Simulation summary

According to HSE06 hybrid DFT, Cl on O's site in amorphous In-Zn oxide (In:Zn = 1:3) (at an O site originally bonded to In at 2.08 Å, In at 2.11 Å, Zn at 2.15 Å, In at 2.35 Å) (remark: a learned potential made the glass; not checked against measurements; one site in one model; includes a lasting rearrangement of the glass) has a Fermi level, counted upwards from the conduction band minimum, at which the ion takes two electrons and parts into a neutral O vacancy and a distant ion (charge +1) of 0.36 eV.

According to DD-PBE0, the F dopant at the O site of amorphous In-Zn-O with cation ratio In:Zn = 1:2 (at an O site originally bonded to Zn at 1.93 Å, Zn at 2.07 Å, Zn at 2.07 Å, Zn at 2.15 Å, Zn at 2.16 Å) (remark: a learned potential made the glass; not checked against measurements; one site in one model) has a Fermi level, counted upwards from the conduction band minimum, at which the ion takes two electrons and parts into a neutral O vacancy and a distant ion (charge +1) of 0.54 eV.

At the HSE06 hybrid DFT level, a-InGaZnO (In:Ga:Zn = 3:1:2) with one O atom replaced by F (threefold O site in the pristine host, with Ga at 1.90 Å and In at 2.04 and 2.20 Å) (remark: a learned potential made the glass; not checked against measurements; one site in one model) shows a Fermi level, counted upwards from the conduction band minimum, at which the ion takes two electrons and parts into a neutral O vacancy and a distant ion (charge +1) of 0.64 eV.

At the HSE06 (relaxed in HSE06) level, F on O's site in amorphous Ga-Zn oxide (Ga:Zn = 1:2) (at an O site originally bonded to Ga at 1.86 Å, Ga at 1.88 Å, Zn at 1.96 Å) (remark: a learned potential made the glass; not checked against measurements; one site in one model) shows a Fermi level, counted upwards from the conduction band minimum, at which the ion takes two electrons and parts into a neutral O vacancy and a distant ion (charge +1) of 0.16 eV.

According to HSE06 (relaxed in HSE06), F on O's site in amorphous InGaZnO4 (at an O site originally bonded to Zn at 1.97 Å, In at 2.06 Å, In at 2.20 Å, In at 2.21 Å) (remark: a learned potential made the glass; not checked against measurements; one site in one model) has a Fermi level, counted upwards from the conduction band minimum, at which the ion takes two electrons and parts into a neutral O vacancy and a distant ion (charge +1) of -0.02 eV.

According to DD-PBE0, the F dopant at the O site of amorphous In-Ga-O with cation ratio In:Ga = 1:5 (at the oxygen site bound to gallium at 1.87 and 1.94 Å and to indium at 2.16 Å before defect formation) (remark: a learned potential made the glass; not checked against measurements; one site in one model) has a Fermi level, counted upwards from the conduction band minimum, at which the ion takes two electrons and parts into a neutral O vacancy and a distant ion (charge +1) of -0.12 eV.

At the r2SCAN meta-GGA level, a-InGaZnO (In:Ga:Zn = 3:1:1) with one O atom replaced by F (O site with Ga–O = 2.00 Å and In–O = 2.19, 2.32, 2.34 Å before defect formation) (remark: a learned potential made the glass; not checked against measurements; one site in one model) shows a Fermi level, counted upwards from the conduction band minimum, at which the ion takes two electrons and parts into a neutral O vacancy and a distant ion (charge +1) of 1.53 eV.

At the DD-PBE0 level, F on O's site in amorphous In-Ga oxide (In:Ga = 1:1) (at an O site originally bonded to Ga at 1.83 Å, In at 2.09 Å, In at 2.10 Å) (remark: a learned potential made the glass; not checked against measurements; one site in one model; includes a lasting rearrangement of the glass) shows a Fermi level, counted upwards from the conduction band minimum, at which the ion takes two electrons and parts into a neutral O vacancy and a distant ion (charge +1) of 0.52 eV.